RPBE predicts that the (010) surface of MgZn2Te3 in Cc has an adsorption energy of H by RPBE of 1.54 eV.

r2SCAN+rVV10 gives Zn₃TeS₂ in I4̄m2, #119 a volume of 22 Å³ per atom.

r2SCAN+rVV10 gives the (110) facet of antiperovskite Ca₃SnO in Pm3̄m, #221 (remark: may be polar) a surface energy of 1.5 J/m².

RPBE predicts that the (001) facet of Mg₄VO₅ in I4/m, #87 has an adsorption energy of H by RPBE of -0.29 eV.

r²SCAN gives Sc₅P₄Se in I4/m, #87 a density of 3.72 g/cm³, an energy above competing phases of 4 meV/atom, a cohesive energy of 5.40 eV/atom and a states at Fermi level of 0.20 per eV per atom.

r²SCAN predicts that Ti₂FeRu₃Rh₂B₂ in Pbam, #55 has a bulk modulus of 254 GPa.

PET-MAD, by classical dynamics predicts that Nb₅Cu₄Si₄ in I4/m, #87 (temperature: 1600) has a mean linear thermal expansion from 300 K to 1600 K in dynamics under a universal potential of 9.8 10⁻⁶/K.

HSE06 gives Sn₂WO₅ in P2₁/c, #14 a calculated least direct gap of 3.00 eV and a calculated band gap with spin-orbit coupling of 2.94 eV.